Computed values

compound & symmetry & case & method & remark & energy of formation [eV] \\
\hline
AgCu2Al & P4mm & neutral Ag-on-Cu antisite (8-fold site), 32-atom cell, from the pure elements & GGA-PBEsol & - & 0.43 \\
Fe$_{3}$Co$_{4}$ & #139 & neutral antisite cobalt on the iron sublattice (site 1 of 2), Fe-rich case, periodic cell with 35 atoms & GGA-PBEsol & - & 0.35 \\
SrNbO3 & I4/mcm & neutral Nb vacancy, 30-atom cell, from the pure elements & r2SCAN meta-GGA & - & 2.42 \\
Ta$_{2}$NbWS$_{8}$ & #187 & neutral hydrogen at an interstitial site, 36-site supercell, all Δμ = 0 relative to the elemental phases & DFT-LDA & doubtful: it includes the strain energy of another functional's geometry & -0.97 \\
La$_{2}$Pd$_{4}$GaAs$_{3}$ & #115 & neutral boron at an interstitial site, 30-site supercell, all Δμ = 0 relative to the elemental phases & r2SCAN meta-GGA & - & 2.28 \\
ordered W$_{0.5}$Mo$_{0.5}$SSe & #187 & neutral oxygen at an interstitial site, 36-site supercell, all Δμ = 0 relative to the elemental phases & r2SCAN+D3(BJ) & doubtful: the cells may differ in a second way, such as a distortion that only some of them made, so their differences needn't come from the stated change & -0.05 \\
Ba$_{4}$Ca$_{5}$ & #139 & neutral calcium vacancy defect (next to 6 Ba and 6 Ca), Ca-rich case, periodic cell with 27 atoms & r2SCAN meta-GGA & - & 0.91 \\
PdSnSe$_{3}$ & #12 & neutral palladium vacancy defect, 30-site supercell, all Δμ = 0 relative to the elemental phases & DFT-LDA & doubtful: it includes the strain energy of another functional's geometry & 2.20 \\